Computed values

PBEsol with a finer k-mesh on r2SCAN+rVV10 geometries gives a metal-ferroelectric-metal stack of (111)-oriented Pca2_1 Hf0.5Zr0.5O2 and Pt(111) electrodes at zero bias (6 cation planes thick, ordered alloy, fcc Pt strained to fit the film, abrupt single-domain model, polarization counted from cubic fluorite, with 1/2 O added for each outermost cation at its top interface, at the bottom electrode) (remark: the same calculation in r2SCAN+rVV10 missed its lab check; an electrode reconstructed; includes any change in the interface's bonding) a switching-induced shift of the electron injection barrier (P away from minus toward the electrode) of 0.19 eV.